Computed values

PbAs2O6 [P-31m], temperature: 300
functional: HSE
mean lattice thermal conductivity with one isotope of each element at 300 K by the Boltzmann equation in HSE06: 8.38 W/(m K)
share of the heat-carrying phonons' scattering that is by four-phonon collisions at 300 K by the Boltzmann equation in HSE06: 9.0 %
free path beyond which half of the heat is carried at 300 K by the Boltzmann equation in HSE06: 13.3 nm

Ca3Ta4Nb2O12 [Cmm2], temperature: 300
functional: HSE
mean lattice thermal conductivity with one isotope of each element at 300 K by the Boltzmann equation in HSE06: 22.04 W/(m K)
share of the heat-carrying phonons' scattering that is by four-phonon collisions at 300 K by the Boltzmann equation in HSE06: 3.6 %
free path beyond which half of the heat is carried at 300 K by the Boltzmann equation in HSE06: 74.0 nm

BaB2C8 [Cm], temperature: 300
functional: HSE
mean lattice thermal conductivity with one isotope of each element at 300 K by the Boltzmann equation in HSE06: 68.83 W/(m K)
share of the heat-carrying phonons' scattering that is by four-phonon collisions at 300 K by the Boltzmann equation in HSE06: 5.0 %
free path beyond which half of the heat is carried at 300 K by the Boltzmann equation in HSE06: 46.2 nm

TcIrSi$_3$ [Pbcn, #60], temperature: 300
functional: HSE
mean lattice thermal conductivity with one isotope of each element at 300 K by the Boltzmann equation in HSE06: 2.62 W/(m K)
share of the heat-carrying phonons' scattering that is by four-phonon collisions at 300 K by the Boltzmann equation in HSE06: 18.0 %
free path beyond which half of the heat is carried at 300 K by the Boltzmann equation in HSE06: 18.3 nm